First-principles data

CSi3 [Cm]
functional: DFT-r2SCAN
density of states within about 0.2 eV of the Fermi energy: 0.086 states/eV per atom

Pt3Cd [P-6m2]
functional: DFT-r2SCAN
density of states within about 0.2 eV of the Fermi energy: 1.023 states/eV per atom
mean magnitude of the group velocity on the Fermi surface: 4.007 10⁵ m/s
ħω_p (directional average): 6.472 eV
free-carrier plasma energy in the ab plane: 6.978 eV
unscreened plasma frequency along c: 5.318 eV
direction-averaged ρλ: 6.697 10⁻¹⁶ Ω m²

Ru3Ir [Pmm2]
functional: DFT (LDA)
density of states within about 0.2 eV of the Fermi energy: 0.788 states/eV per atom
relative total energy (P63/mmc phase taken as zero): 7.23 meV atom⁻¹

InSnSb [P6_3mc], uniaxial [0001] strain of +2.4%
functional: r2SCAN+D3(BJ)
density of states within about 0.2 eV of the Fermi energy: 0.406 states/eV per atom
strain energy per atom: 2.196 meV atom⁻¹
stress along the uniaxial loading direction (positive for tension): 1.035 GPa